Computed values

Within r2SCAN meta-GGA, Nb4Ta2CN2 (#5) is found to have a density of electronic states g(E) within roughly 0.4 eV on either side of the Fermi level of 0.335 states/eV per atom and a Ta6CN2–Nb6CN2 mixing energy (P-31m endmembers as reference) of -3.658 meV per atom.

TiHfCN (#156) was studied in rev-vdW-DF2, where its density of electronic states g(E) within roughly 0.4 eV on either side of the Fermi level equals 0.365 states/eV per atom.

Within DFT-LDA, a Fe_{Ru} center in Ru2ThB2 (#70) (doped with 25% iron) is found to have a density of electronic states g(E) within roughly 0.4 eV on either side of the Fermi level of 0.414 states/eV per atom.

A Sn_{Al} center (next to 2 Co and 6 Ru) in Al2CoRu (#166) (doped with 6.25% tin) was studied in r2SCAN meta-GGA, where its density of electronic states g(E) within roughly 0.4 eV on either side of the Fermi level equals 0.433 states/eV per atom.

YSe (I4/mmm) (under -2.4% of biaxial strain in the (001) plane) was studied in r2SCAN meta-GGA, where its density of electronic states g(E) within roughly 0.4 eV on either side of the Fermi level equals 0.457 states/eV per atom.

Within DFT-LDA, BC8 germanium is found to have a density of electronic states g(E) within roughly 0.4 eV on either side of the Fermi level of 0.204 states/eV per atom.

Within r2SCAN meta-GGA, LaB2 (Fmmm) is found to have a density of electronic states g(E) within roughly 0.4 eV on either side of the Fermi level of 0.550 states/eV per atom.

Within r2SCAN+rVV10, As substituting for S (next to 3 Mo) in TiMoS2Se2 (P3m1) (1 in 8) is found to have a density of electronic states g(E) within roughly 0.4 eV on either side of the Fermi level of 0.351 states/eV per atom.

Within DFT (PBEsol), Li substituting for Ni (site 4 of 4) in MnFe2Ni9 (P4/mmm) (11.1% Li) is found to have a density of electronic states g(E) within roughly 0.4 eV on either side of the Fermi level of 0.827 states/eV per atom, a spin polarization near the Fermi level of -33.94 %, a net spin magnetic moment per cell of 13.42 μ_B and a maximum local spin moment of 3.259 μ_B.

Within PBE+rVV10L, Cu (Fm-3m) is found to have a density of electronic states g(E) within roughly 0.4 eV on either side of the Fermi level of 0.303 states/eV per atom.

A neutral Ge vacancy (next to 1 Cd and 3 Ge) in CdSnGe2Te2 (R3m) (24-atom cell) was studied in rev-vdW-DF2, where its density of electronic states g(E) within roughly 0.4 eV on either side of the Fermi level equals 0.401 states/eV per atom.

Within DFT-LDA, a Sb_{Ge} center in GeSi7 (#146) (1 out of 4) is found to have a density of electronic states g(E) within roughly 0.4 eV on either side of the Fermi level of 0.193 states/eV per atom.

Within DFT (PBEsol), Pt2Co5Fe3 (#123) is found to have a density of electronic states g(E) within roughly 0.4 eV on either side of the Fermi level of 0.901 states/eV per atom, a spin polarization near the Fermi level of -55.71 % and a maximum local spin moment of 2.737 μ_B.

W2GeSi3 (#8) was studied in r2SCAN meta-GGA, where its density of electronic states g(E) within roughly 0.4 eV on either side of the Fermi level equals 0.124 states/eV per atom.

Within DFT (PBE), WZr3Se8 (Pmm2) is found to have a density of electronic states g(E) within roughly 0.4 eV on either side of the Fermi level of 0.458 states/eV per atom.

Co9S8 (I4/mmm) was studied in WC, where its density of electronic states g(E) within roughly 0.4 eV on either side of the Fermi level equals 0.459 states/eV per atom.